Calculations on oxygen vacancy (V_O) in low-density amorphous InGaZnO₄ (ρ = 5.24 g/cm³) (168-atom sample no. 3) with r²SCAN + transition-state theory (remark: a learned potential made the glass; not checked against measurements; corrected for the glass's own relaxation) yield an activation energy of the defect diffusion coefficient, charge +2, 100–400 °C of 1.42 eV and a log10 of the frequency factor D0 for diffusion in cm²/s, charge +2, 100–400 °C of -0.3.